{"formula": "SrYTiB2O7", "sg": "#146", "xc": "DFT (PBEsol)", "formation energy [eV/atom]": -2.8}